Crystal & Symmetry & Method & Remark & Result & lab value \\
\hline
bcc iron & #229 & r²SCAN & - & maximum local magnetic moment 2.81 μ_B; magnetic polarization J 2.62 T; absolute spin polarisation at the Fermi level 66 %; energy of the lowest non-ferromagnetic order relative to the ferromagnetic state 365 meV per magnetic atom & ordered moment = 2.2 μB (bcc, for Fe, 0 K, neutron diffraction), saturation magnetisation = 2.202 T (bcc, 0 K) \\
hexagonal tantalum molybdenum selenide (TaMoSe4) & #187 & r²SCAN & - & maximum local magnetic moment 0.38 μ_B; magnetic polarization J 0.07 T; absolute spin polarisation at the Fermi level 34 %; energy of the lowest non-ferromagnetic order relative to the ferromagnetic state 0.0 meV per magnetic atom & - \\
Ca2Ni2H3 & R-3m & r²SCAN & the magnetic order is undecided & maximum local magnetic moment 0.07 μ_B; magnetic polarization J 0.02 T; absolute spin polarisation at the Fermi level 2 %; energy of the lowest non-ferromagnetic order relative to the ferromagnetic state 1 meV per magnetic atom & - \\
rhombohedral manganese(III) chloride & #146 & r2SCAN+rVV10 & - & maximum local magnetic moment 4.36 μ_B; magnetic polarization J 0.00 T; energy of the lowest non-ferromagnetic order relative to the ferromagnetic state -2 meV per magnetic atom & - \\
hexagonal vanadium monoxide & #194 & r²SCAN & - & maximum local magnetic moment 1.97 μ_B; magnetic polarization J 0.00 T; energy of the lowest non-ferromagnetic order relative to the ferromagnetic state -500 meV per magnetic atom & - \\
Tl-2201 (Tl-2201) & #139 & r²SCAN & - & maximum local magnetic moment 0.46 μ_B; magnetic polarization J 0.00 T; absolute spin polarisation at the Fermi level 0.0 %; energy of the lowest non-ferromagnetic order relative to the ferromagnetic state -36.6 meV per magnetic atom & - \\
cubic Er-Th compound Er3Th & #221 & r²SCAN & 4f moments left out; the magnetic order is undecided & maximum local magnetic moment 0.10 μ_B; magnetic polarization J 0.05 T; absolute spin polarisation at the Fermi level 15 %; energy of the lowest non-ferromagnetic order relative to the ferromagnetic state 3.6 meV per magnetic atom & - \\
cubic Tc-Mn compound Tc3Mn & #221 & r²SCAN & - & maximum local magnetic moment 3.00 μ_B; magnetic polarization J 0.00 T; absolute spin polarisation at the Fermi level 0.0 %; energy of the lowest non-ferromagnetic order relative to the ferromagnetic state -53.1 meV per magnetic atom & - \\